* O vacancy with added S near the amorphous Al2O3/amorphous InGaZnO4 interface, in the amorphous InGaZnO4, 0.2 Å away from interface 1: TASK (remark: one site in one model; the passivant doesn't stay bonded at the defect; the defect moves or rebonds away from this site; includes a wider rearrangement of the stack; an unsure charge correction; its depth differs with its charge; the same calculation in HSE06 missed its lab check) (+6/+4) charge transition level above the VBM of amorphous InGaZnO4 1.20 eV
* tetragonal Pt2Si (diplatinum silicide) in I4/mmm, tetragonal, tensile loading in the [100] direction, uniaxial stress state: DFT-r2SCAN minimum Pt–Si distance at maximum stress among atoms that are neighbors in the unstrained crystal 2.4 Å, length of the longest original Pt–Si bond at the stress maximum 2.59 Å, shortest interatomic distance d(Pt–Pt) at the highest stress for pairs that were neighbours before straining 2.85 Å, d_max(Pt–Pt) at peak stress over the neighbour pairs of the undeformed lattice 3.01 Å